First-principles data

Within G0W0 with spin-orbit coupling, potassium tetrafluoroargentate(III) (I4/mcm, tetragonal) is found to have a calculated band gap of 5.92 eV.
Within DFT (r2SCAN), palladium silicide (Pnma, orthorhombic) is found to have a net spin moment of 0.00 μB/atom.
Within DFT (r2SCAN), RhSn$_4$ (P3$_1$21, trigonal) is found to have a net spin moment of 0.00 μB/atom.
Within r²SCAN+rVV10, antimony sulfide (C2, monoclinic) is found to have a ΔH$_f$ of -0.28 eV atom⁻¹. Measurements on Sb2S3 (orange) find a formation enthalpy of -147.3 kJ/mol.
Within DFT (r2SCAN), LaCoNiB2 (I-4m2) is found to have a modulus of rigidity of 82 GPa and a Young modulus of 205 GPa.
Within the free ion's multiplets, CaEuAlO$_4$ (I4mm, tetragonal) is found to have a 300 K effective moment of the f-block ion in the free-ion limit of 3.1 μ_B.
full-Heusler Fe$_2$NbAl was studied in DFT (r2SCAN), where its volume equals 12.7 Å^3/atom.
gallium vanadate (C2/m, monoclinic) was studied in DFT (r2SCAN), where its ΔH$_f$ equals -2.31 eV atom⁻¹.
Within DFT (r2SCAN), Be$_2$(SO$_4$)F$_2$ (I$\bar{4}$2d, tetragonal) is found to have an ion-clamped dielectric constant (r²SCAN) of 2.10.
Within HSE06+D3, Sr$_2$Cd$_3$I$_{10}$ (C2/m, monoclinic) is found to have a calculated band gap of 3.42 eV.
Within r²SCAN+U+rVV10, MnSiTeO6 (P312) is found to have a maximum on-site magnetic moment of 4.34 μ_B, a magnetization of 0.00 T and an energetic preference for ferromagnetism over the lowest-lying alternative ordering of -3 meV per magnetic atom.
Within r²SCAN+rVV10, Mg(OH)$_2$·H$_2$O (C2, monoclinic) is found to have a ρ$_{calc}$ of 2.05 g/cm³ and a cohesive energy of 4.02 eV atom⁻¹.